DFT results

harmonic transition-state theory on rev-vdW-DF2 predicts that the reaction Mo(CH2CHCH2)Cp(CO)2* + H* → MoCp(CO)2* + CH3CHCH2* on Mo(321) (remark: this method missed its lab check on barriers; the saddle is only one stage's, and another may be higher; a lower path, on which other bonds change too, may exist; the barrier may be far too high, as the path may not begin at the reactant's lowest pose; DFT didn't follow the whole path) has a log10 of the forward rate constant in site⁻¹ s⁻¹ at 200 °C and unit coverages of -9.9, a log10 of the forward rate constant in site⁻¹ s⁻¹ at 300 °C and unit coverages of -5.8, a log10 of the forward rate constant in site⁻¹ s⁻¹ at 400 °C and unit coverages of -2.9 and a log10 of the reverse reaction rate per site in s⁻¹ at unit coverages and 300 °C of -8.0. harmonic transition-state theory on optB88-vdW//rev-vdW-DF2 predicts that the elementary step BF3* + * → BF2* + F* on Ru(0001) (remark: the same calculation in rev-vdW-DF2 missed its lab check on barriers) has a lg(k_fwd/s⁻¹) at 200 °C of 4.3, a lg(k_fwd/s⁻¹) at 300 °C of 5.5, a lg(k_fwd/s⁻¹) at 400 °C of 6.4, a log10 of the reverse reaction rate per site in s⁻¹ at unit coverages and 300 °C of 10.8 and a log10 of the probability of reaction per surface impingement from the gas at 300 °C of -6.9. harmonic transition-state theory on rev-vdW-DF2 gives the bond-breaking step N2H4* → NH2NH* + H* on chlorine-precovered rhodium (111), 6.0 Cl nm⁻² (surface cell area 1.01 nm²) (remark: this method missed its lab check on clean surfaces' barriers) a lg(k_fwd/s⁻¹) at 200 °C of 2.7, a lg(k_fwd/s⁻¹) at 300 °C of 4.6, a lg(k_fwd/s⁻¹) at 400 °C of 6.0 and a log10 of the reverse reaction rate per site in s⁻¹ at unit coverages and 300 °C of 5.8. harmonic transition-state theory on r²SCAN+rVV10//rev-vdW-DF2 gives the reaction cyclo[C(CCH)CCCHCH]* → CHCC(C)CHCHC* on Ir(211) (remark: the same calculation in rev-vdW-DF2 missed its lab check on barriers) a lg(k_fwd/s⁻¹) at 200 °C of 3.4, a lg(k_fwd/s⁻¹) at 300 °C of 5.1, a lg(k_fwd/s⁻¹) at 400 °C of 6.3 and a base-10 logarithm of the reverse reaction rate constant in s⁻¹ at 300 °C of 1.4.